First-principles data

- hydroxylated α-Al2O3(0001), with 15.3 bridging OH per nm², band of the bend of CH bonded to two C (mixed with the C-C stretch of CH bonded to two C; bend of OH bonded to two Al and Hf; the 2nd highest in wavenumber of 7 such; one mode per cell) at the reacting site after the step O-H* + Hf(MeCp)2Me(OMe) → O-Hf(MeCp)2(OMe)* + CH4, 1.4 nm² cell: r²SCAN+rVV10 (remark: such values missed their lab check in r2SCAN+rVV10; the product may have lower forms) ν̃_harm 1140 cm^-1
- dimerized Ge(100) slab (2×1 reconstruction, one terminal H per dimer atom), band of the antisymmetric C-H stretch of CH3 bonded to N (the higher in wavenumber of 2 such; 3 modes per cell) at the reacting site after the step Ge-H* + Hf(NMe2)4 → Ge-Hf(NMe2)3* + HNMe2, 1.3 nm² surface cell: r²SCAN+rVV10 (remark: the product may have lower forms) intensity-weighted average harmonic wavenumber 3082 cm^-1, anharmonic vibrational frequency in the Morse approximation 2953 cm^-1, ν̃_harm with H replaced by ²H 2280 cm^-1